Computed values

| Compound | Functional | Energy relative to the initial configuration [eV] |
|---|---|---|
| GaN: GaN with 1 C, 1 O and 1 H added, and 2 Ga and 1 N removed, structure 7c5580 | PBEsol | -0.47 |
| Si: the Si(001) surface with 2 Br and 1 H added, and 2 Si removed, structure 5c6a05 | PBEsol | -0.09 |
| HfO2: the (−111) surface of monoclinic HfO2 with 4 H added and 1 O removed, structure 123540 | PBEsol | -0.42 |
| SiO2: α-quartz with 2 C, 1 O and 2 H added, structure 20450a | r2SCAN meta-GGA | -8.42 |